Calculated properties

Task: estimate the r2SCAN, quasi-harmonic to first order result for hexagonal MgNi3B2 (P6222).
Answer: r2SCAN-calculated average linear thermal expansivity at T = 300 K 9.3 ppm/K, r²SCAN mean coefficient of linear thermal expansion (CLTE) between 300 and 1000 K 11.0 ppm/K, r2SCAN Grüneisen parameter γ at 300 K 1.66 and (∂P/∂T)_V at 300 K (r2SCAN) 5.61 MPa/K